Computed values

Within DFT (r2SCAN), a (110)-oriented film of NaBi (approximately 12 Å thick, {100} in cubic notation) (remark: doubtful) is found to have a DOS within ~0.2 eV of EF of 0.598 states/eV per atom. Within hybrid DFT (HSE06), SnSiC₂ (space group #160) is found to have a calculated direct gap Eg,dir of 3.065 eV. Within WC, the (001) surface of K (space group Im-3m) (15.6 Å film) (remark: doubtful: the k-mesh, or the interpolation on it, may be too coarse) is found to have a DOS within ~0.2 eV of EF of 0.955 states/eV per atom. Within DFT-PBE, a (110) slab of zinc-blende SiSn (8.5 Å layer with hydrogen surface passivation) is found to have a CBM depth below vacuum of 3.3 eV. Within WC, Sr₆Ca₅La₃ (space group #6) is found to have a ΔEf of 0.1 eV per atom. Within DFT-PBEsol, a (010) slab of Ga₃PAsSb (space group #8) (t_film = 4.1 Å) is found to have a valence band maximum below the vacuum level of 5.2 eV. Within PET-MAD-S 1.6 (machine-learned potential), a (100) slab of beta-GaAlO₃ (space group #12) (t_film = 5.9 Å) is found to have a surface energy of 0.8 J m⁻². Within WC, Sc₃GaBAlN₆ (space group #8) is found to have a me* of 0.65 mₑ.